According to r²SCAN on r²SCAN+rVV10 geometries, a C atom (bonded to 3 H and C) of intact adsorbed BuNH2 on pristine copper (111) substrate (coverage 1.14 per nm²) (remark: the hole is probably overscreened in this small cell) has a Bader charge of C (with the core hole, counting its charge) of -1.10 e and an adsorbate's gain of Bader electrons with the core hole (which overstates the charge transfer) of 0.34.
At the transition-state theory on optB88-vdW//r²SCAN+rVV10 level, MoCl5 adsorbed on a full inhibitor layer of butylphosphonic acid (bound by BuPO3H2 + H* → PC4H10O3* + H2; 5.1 per nm²) on dimerized Si(100)-(2×1) surface saturated with one H atom per dimer atom (1.18 nm² cell) (remark: not checked against measurements; with estimated vibrations) shows a Arrhenius activation energy of molecular desorption (400 °C) of 0.78 eV, a log10 of the rate constant of molecular desorption in s⁻¹ (250 °C) of 9.0, a log10 of the rate constant of molecular desorption in s⁻¹ (400 °C) of 10.7 and a log10 of the rate constant of molecular desorption in s⁻¹ (550 °C) of 11.7.
According to B2GP-PLYP-D3(BJ)//ωB97X-D3(BJ), the gas-phase dissociation InMe2(NEt2) → InMe2 + NEt2 (remark: not checked against measurements) has a bond dissociation energy at 0 K of 2.71 eV.
According to HSE06 ΔSCF on r²SCAN geometries, a Ga atom (with a share of the trapped electrons; neighbours O at 1.84, 1.86 and 1.90 Å; nearest metal Zn at 2.51 Å; 1.63 Å from the defect) at an O vacancy (charge 0; the missing O was bonded to 1 Ga and 2 Zn; nearest metals Zn at 1.5 Å, Ga at 1.6 Å, Zn at 1.8 Å, Zn at 3.4 Å and In at 3.6 Å) in a-InGaZnO (In:Ga:Zn = 1:1:4) (remark: not checked against measurements; a learned potential made the glass) has a core-level Ga 2p binding-energy shift (relative to its element's mean in the defect-free film) of -0.66 eV.
At the transition-state theory on HSE06-D3(BJ)//r²SCAN+rVV10 level, Mo(CO)6 adsorbed on a full inhibitor layer of butylphosphonic acid (bound by BuPO3H2 + OH* → PC4H10O3* + H2O; 5.4 per nm²) on amorphous Al₂O₃ with 7.2 OH per 100 Å² of surface (1.11 nm² cell) (remark: not checked against measurements; one patch of a glass that a learned potential made; the reference layer relaxed to a lower form; the slab has a lower form; with estimated vibrations) shows a Arrhenius activation energy of molecular desorption (250 °C) of 0.37 eV, a log10 of the rate constant of molecular desorption in s⁻¹ (150 °C) of 11.9 and a log10 of the rate constant of molecular desorption in s⁻¹ (250 °C) of 12.8.
According to rev-vdW-DF2, OH adsorbed on (CH₃)₃CN-precovered Mo(110) with 1.7 (CH₃)₃CN per nm² (1.75 nm² cell) has a shortest bond from adsorbate O to surface Mo of 2.15 Å and a O-H bond length within the adsorbate of 0.97 Å.
According to r²SCAN on HSE06 geometries, the nitrogen-phosphorus pair (N_C–P_C) in 4H-carborundum (4H polytype, charge +1, spin 1/2, on the hexagonal site of C and the hexagonal site of C, about C1 symmetry, nucleus: Si with 2 C at 1.85 Å, 1 N at 1.88 Å and 1 P at 2.20 Å, with the most spin) (remark: sensitive to the k-mesh) has a net spin on the atom (in its Voronoi cell) of 0.232 electrons.
According to r²SCAN-D4//ωB97X-D3(BJ), the gas-phase dissociative electron attachment e⁻ + RhCp(CO) → RhCp⁻ + CO (remark: not checked against measurements; a ground state's spin is unsure) has a thermochemical threshold energy at 0 K of 1.54 eV.
At the r²SCAN+rVV10 on rev-vdW-DF2 geometries level, an ordered monolayer of the phosphonic acid C6H6F9O3P (R-PO(OH)2 → RPO3H* + H*, R = 1H,1H,2H,2H-perfluorohexyl, H* on a surface anion) on bare (1̄11) surface of the monoclinic polymorph of HfO₂ (2.29 molecules per nm², 1 per cell) (remark: this kind of calculation missed its lab check; such changes were mostly too negative; protons moved, so the layer isn't quite the equation's product) shows a change in work function on coating (the step in the vacuum level, with no band bending) of 0.05 eV.
According to r²SCAN+rVV10, a free-standing ZrO₂ slab (parent phase: monoclinic P21/c, orientation: (011), cation layers: 4) (bare) (remark: not checked against measurements) has an effective coordination number in cation layer 1 (counted from the surface, mean of both faces) of 5.2 and an effective coordination number in cation layer 2 (counted from the surface, mean of both faces) of 6.4.
At the HSE06 ΔSCF level, the mean line of the regular Si atoms inside the amorphous SiO2 in a stack of layer of (100)-oriented o-Hf₀.₅Zr₀.₅O₂ with an amorphous SiO₂ underlayer (remark: one small model of the interface; the alloy is an ordered stand-in) shows a core-level Si 2p binding energy (from the valence band maximum of orthorhombic Hf0.5Zr0.5O2, calibrated to one measured line) of 100.08 eV.
According to r²SCAN+rVV10, H2 adsorbed on methylated amorphous SiO2 (a model of SiOCH), with 2.8 Si-CH3 and 1.4 OH per nm², carrying the product of Ru(chd)(CO)3 → Ru(chd)(CO)2* + CO (1.45 nm² cell) (remark: one patch of a glass that a learned potential made; the slab may have a lower form) has a change in the cell's dipole moment on adsorption (positive if its positive end points outward) of -0.01 e Å, a zero-point correction to the adsorption energy of 0.04 eV and a harmonic entropy of adsorption (250 °C, 1 bar) of -61 J/(mol K).
According to TASK on r²SCAN geometries, β-phase Ga₂O₃ (C2/m) doped on Ga sites to Ta/(Ta + Ga) = 1.67 at.% (6.3×10²⁰ Ta atoms/cm³) (periodic array of neutral dopants, site beside 6 O, at the undoped r2SCAN lattice, no spin-orbit coupling) (remark: the same calculation in HSE06 missed its lab check) has a calculated change in the band gap (undoped host with as many electrons in jellium) of -0.024 eV, a rise of the absorption edge (undoped host with as many electrons in jellium) of 0.761 eV, an optical effective mass (undoped host with as many electrons in jellium) of 0.405 m_e and a unscreened plasma energy (undoped host with as many electrons in jellium) of 1.47 eV.
At the ωB97M-V/SMD//B3LYP-D4 with no outer waters level, [CoCl(H₂O)₅]²⁺(aq) (octahedral, singlet) shows a Wiberg bond order from Co to Cl of 0.60, a lowest Wiberg bond order from Co to water of 0.27 and a highest Wiberg bond order from Co to water of 0.35.
At the PBEsol + Boltzmann transport level, bcc W(100) with 8.1 H atoms per nm², deposited at random and annealed (mean of 2 samples, 161 Å² surface cell) (remark: the same calculation in r2SCAN missed its lab check; the bare face reconstructs in this cell) shows a diffuseness 1 - p of electron scattering (share of drift momentum lost, 0 if specular) of 0.806 and an added resistivity times thickness per surface of a thick film of 13.95 μΩ cm nm.
At the transition-state theory on ωB97M(2)//PBE0-D3(BJ) level, the gas-phase reaction TaCl4(OEt) → TaHCl4 + MeCHO (remark: not checked against measurements; the saddle lies below the separated products) shows a log10 of the high-pressure rate constant in s⁻¹ (200 °C) of -7.2, a log10 of the high-pressure rate constant in s⁻¹ (300 °C) of -3.6 and a log10 of the high-pressure rate constant in s⁻¹ (400 °C) of -1.1.